PET-OMAD-S (machine-learned potential) gives NaZr$_2$BiTe$_2$ (sodium zirconium bismuth telluride) (R$\bar{3}$m, #166) (remark: without LO-TO splitting) a highest phonon wavenumber at q = 0 (without LO–TO splitting) of 210 cm⁻¹.